Calculated properties

[r2SCAN] LaAuInGa2 intermetallic, (100)-oriented slab, ~9 Å slab cut parallel to {100} of the tetragonal parent structure, with Sn occupying the outermost Ga sites: electron work function = 4.08 eV
[r2SCAN] InGaAl3Sb5 (R3m), (11-20) surface, 8.8 Å film: valence band maximum below the vacuum level = 4.98 eV
[r2SCAN] ζ′-SnAu5: density of states within about 0.4 eV of the Fermi energy = 0.274 states/eV per atom
[HSEsol] beryllium mercury zinc telluride Be3HgZn2Te6 (Cm): theoretical bandgap energy = 1.48 eV